Computed values

H atom transfer from adsorbed CHCHCH to the Si-terminated (112) surface of tetragonal WSi2, leaving CHCHC* | RPBE//rev-vdW-DF2 (remark: not checked against measurements) | reaction energy at infinite separation of the adsorbed species: -0.52 eV
gaseous RuBr3 | ωB97M-V//PBE0-D3(BJ) | energy of the sextet relative to the quartet: 31.3 kJ/mol | energy of the doublet relative to the quartet: 42.1 kJ/mol
amorphous In-Ga-Zn-O (In:Ga:Zn = 1:2:1), Zn atom (neighbours O at 1.91, 1.91 and 1.92 Å; nearest metal Zn at 3.08 Å; 2.05 Å from the defect) at an O vacancy (charge +1; the missing O was bonded to 2 In, 1 Ga and 1 Zn; nearest metals Zn at 2.1 Å, In at 2.2 Å, In at 2.3 Å, Ga at 2.5 Å and In at 3.3 Å) | LAK on r²SCAN geometries (remark: a learned potential made the glass; this form is never the stable one in HSE06) | s-projected atomic spin population (PAW sphere): 0.028 electrons | spin-up minus spin-down p occupancy of the atom's PAW sphere: 0.035 electrons | net spin of d character in the atom's projector augmented-wave sphere: 0.011 electrons
sphalerite-type GaN with Sc occupying 37.5% of the cation sublattice, no applied stress, one SQS realization with cell contents Ga30Sc18N48 | HSE06 on r²SCAN+rVV10 geometries (remark: not checked against measurements) | highest occupied level relative to that of the wurtzite phase, aligned at the anions: -0.18 eV | conduction band minimum relative to that of the wurtzite phase, anion-aligned: -0.14 eV
monoclinic HfZrO4 (HZO) (space group Pc), defect pair of N at the O position and Sr at the Hf position (N_O–Sr_Hf), polar orthorhombic phase, Hf and Zr in alternate (001) planes, charge 0, at a 3-fold site of O, C1 symmetry, local vibrational mode: the only one, mainly a stretch of O-N | HSE06 at r²SCAN's lattice (remark: its lab check passed, but had no case like this) | harmonic wavenumber: 1088 cm⁻¹
parallel BN bilayer along the Ab Bc → Ab Ca sliding path, compressed along the stacking direction at 4 GPa, stacking written bottom first, anions in caps | optB86b-vdW (remark: not checked against measurements; sensitive to the choice of valence shells) | formation energy of a shear domain wall within the FK model: 1.042 eV/nm | Frenkel-Kontorova tensile soliton energy: 1.669 eV/nm | tensile domain wall thickness in the FK model: 7.48 nm
amorphous In-Ga-Zn-O (In:Ga:Zn = 2:1:2), O atom (bonded to 1 In, 1 Ga and 2 Zn; 3.51 Å from the defect) at an O vacancy (charge +2; the missing O was bonded to 2 In and 1 Zn; nearest metals In at 2.1 Å, In at 2.4 Å, Zn at 2.7 Å, Ga at 3.1 Å and Zn at 3.4 Å) | LAK on r²SCAN geometries (remark: such values missed their lab check; a learned potential made the glass) | ¹⁷O quadrupole coupling constant (C_Q): -1.33 MHz
the gas-phase silylation RuOF4 + SiH4 → RuO(SiH3)F3 + HF | PBE0-D3(BJ)//ωB97X-D3(BJ) (remark: not checked against measurements; a species has a lower, rearranged form) | reaction enthalpy ΔHr (298 K): -107.4 kJ mol⁻¹